α-cristobalite SiO2(101) with 4.9 single silanols per nm², etch step (*O)3SiCl + HF(g) → (*O)3SiF + HCl(g) (HF replacing Cl), 1.63 nm² cell by r2SCAN+rVV10 -> new Si-F bond length in the product 1.58 Å
F/Si(100)-(2×1) with F-Si-Si-F dimers, etch step (*Ge)2(*GeF)SiF + HF(g) → (*Ge)(*GeF)SiF2 + *GeH (HF breaking the Si-Ge back bond; Ge in place of three of the site's Si neighbours), 1.18 nm² cell by r2SCAN+rVV10 -> new Si-F bond length in the product 1.59 Å, new Ge-H bond length in the product 1.53 Å
a-Si$_{3}$N$_{4}$ (4.3 F nm⁻², 4.3 NH nm⁻²), etch step (*N)3SiF + CHF3(g) → (*N)2SiF2 + *N(CHF2) (CHF3 breaking the Si-N back bond), at the Si that starts bonded to F at 1.58, N at 1.73, N at 1.77 and N at 1.80 Å, whose 1.73 Å bond breaks, 1.16 nm² cell by r2SCAN+rVV10 (remark: its edge-sharing tetrahedra may be unusually reactive; one patch of a glass that a learned potential made; one site of one small amorphous model; the surface is metastable, as it has a lower form) -> new Si-F bond length in the product 1.58 Å, new N-C bond length in the product 1.47 Å
Si0.5Ge0.5(100)-(2×1), with one H on each dimer atom, etch step (*GeH)(*Si)2SiF + HF(g) + H2O(g) → (*GeH)(*Si)SiF2 + *SiH + H2O(g) (HF breaking the Si-Si back bond, with H2O as the proton's relay), at the Si that starts bonded to F at 1.62, Si at 2.35, Si at 2.36 and Ge at 2.46 Å, whose 2.36 Å bond breaks, 1.22 nm² cell by r2SCAN+rVV10 (remark: one random arrangement of the alloy) -> new Si-F bond length in the product 1.60 Å, new Si-H bond length in the product 1.49 Å